Simulation summary

At the DFT-HSE06 level, nitrogen substituting for oxygen (next to 1 Sc and 2 V) in Sc2V3O8 (#12) (1 in every 16 substituted) shows a total magnetization of the cell of 9 μB and a highest spin moment of any atom of 1.608 μB.
At the DFT-HSE06 level, the (100) beta-PbO2 surface (7.5 Å slab) shows a VBM depth below vacuum of 8.44 eV.
According to SevenNet-l3i5 (machine-learned potential), the (11-20) Zr2GaN surface (#160) (9.7 Å slab) has a surface energy σ of 1.17 J/m2.
According to r2SCAN+rVV10, Cd2SnGeP3As (#1) has an electron band mass of 0.06 m_0.
According to DFT-PBEsol, chromium substituting for silver in AgBC4N4 (#215) (1 in every 4 substituted) has a total magnetization of the cell of 5 μB and a highest spin moment of any atom of 3.172 μB.
According to DFT-HSE06, YbCoO3 (#62) (remark: 4f levels left out) has a calculated minimum direct band gap of 3.290 eV.
According to SevenNet-l3i5 (machine-learned potential), antimony substituting for germanium in Ag2FeGeSe4 (#6) (1 in every 4 substituted) has a substitution energy E_sub of 0.54 eV.
According to SOGGA, the (110) Y2AuAg3 surface (#99) (7.8 Å slab) has an electron work function of 3.59 eV.
At the r2SCAN+D3(BJ) level, the (110) surface of Zr4AuIn3 (P4/mmm) (4.4 Å film) shows a D(E) averaged from about 0.2 eV below to about 0.2 eV above EF of 1.659 states/eV per atom.
According to DFT-HSE06, the (110) Rb2LaOsO6 surface (#225) (6.0 Å slab) has a calculated band gap of 0.00 eV.
At the DFT-HSE06 level, silver substituting for tantalum (3-fold site) in ε-TaN (#189) (dopant: Ag, 11.1%) shows a D(E) averaged from about 0.4 eV below to about 0.4 eV above EF of 0.186 states/eV per atom.
At the MACE-MPA-0 (machine-learned potential) level, Pd7PtGe4Si4 (#42) (middle dopant–dopant configuration) shows a pair interaction energy (negative = attractive) of 0.009 eV.
According to DFT-PBEsol, indium substituting for tin in CdGa2SnO6 (#15) (1 in every 4 substituted) has a substitution energy E_sub of 2.25 eV.
According to DFT-PBEsol, the (11-20) Ba2Rh surface (#164) (4.4 Å slab) has a surface energy σ of 0.32 J/m2.
At the MACE-MPA-0 (machine-learned potential) level, Ir3CuAl4 (P4/mmm) shows a mean atomic volume of 13.5 Å³/atom.
According to HSE06+D3(BJ), arsenic substituting for selenium in Pt5S8Se2 (#164) (1 in every 6 substituted) (remark: doubtful: it includes the strain energy of another functional's geometry) has a substitution energy E_sub of 0.64 eV.
According to DFT-r2SCAN, P substituting for O (next to 1 O) in LuO2 (C2/m) (1 in 16) has a calculated widest band gap in the vicinity of the Fermi level of 1.835 eV and a calculated E_LUMO − E_HOMO of 0.566 eV.
According to PET-MAD-S 1.6 (machine-learned potential), Zr3Se2 (#69) has a mean atomic volume of 22.1 Å³/atom.
At the mBEEF level, H substituting for O (6-fold site) in Ba3SrNb2O9 (P-3m1) (1 in 18) (remark: doubtful: it includes the strain energy of another functional's geometry) shows a substitution energy E_sub of 5.27 eV.
At the DFT-HSE06 level, a neutral hafnium vacancy (site 3 of 3) in Hf3Nb3TiC7 (#8) (42-atom cell, μi = μi(pure element)) (remark: doubtful: it includes the strain energy of another functional's geometry) shows a formation energy E_f of 8.62 eV.
At the DFT (LDA) level, lead substituting for indium in InGaZnO4 (#160) (1 in every 4 substituted) (remark: doubtful: it includes the strain energy of another functional's geometry) shows a substitution energy E_sub of 2.31 eV.
At the DFT-HSE06 level, the (010) Ag2CdSiSeTe3 surface (#8) (13.1 Å slab) shows a surface energy σ of 0.32 J/m2.
According to r2SCAN+rVV10, rhodium substituting for iridium (next to 8 Ir and 4 Ni) in Ir3Ni4 (#139) (1 in every 15 substituted) has a D(E) averaged from about 0.4 eV below to about 0.4 eV above EF of 1.413 states/eV per atom.
According to DFT-r2SCAN, YMnFeGe2 (I-4m2) has a mean atomic volume of 17.3 Å³/atom.
According to DFT-r2SCAN, the (110) Ni3Cu surface (#123) (8.7 Å slab) has an avg. NN distance rNN of 2.420 Å, a slab thickness between the outermost nuclei of 7.024 Å and a shortest interatomic distance of 2.386 Å.
At the PET-OMat-S (machine-learned potential) level, CaCo2Si2N (#139) shows a mean atomic volume of 13.8 Å³/atom.
According to HSE06+D3(BJ), AlTaSe3S (#12) has a calculated band gap of 0.00 eV.
At the DFT-r2SCAN level, a neutral Mo vacancy (12-fold site) in WMo (R3) (32-atom cell) shows a D(E) averaged from about 0.4 eV below to about 0.4 eV above EF of 0.552 states/eV per atom.
At the vdW-DF-C09 level, nitrogen substituting for oxygen (6-fold site) in BaPbTa2O6 (#65) (1 in every 18 substituted) (remark: doubtful: it includes the strain energy of another functional's geometry) shows a substitution energy E_sub of 1.87 eV.
According to WC, a neutral barium vacancy in BaMg2As2O8 (#148) (52-atom cell, μi = μi(pure element)) (remark: doubtful: it includes the strain energy of another functional's geometry) has a formation energy E_f of 11.33 eV.
At the DFT-r2SCAN level, neutral antisite niobium on the platinum sublattice (site 1 of 2) in Nb5Pt4Cu (#123) (40-atom cell, μi = μi(pure element)) (remark: doubtful) shows a formation energy E_f of 2.41 eV.
According to DFT-r2SCAN, BaPbTiNbO6 (#139) has a mean atomic volume of 13.1 Å³/atom.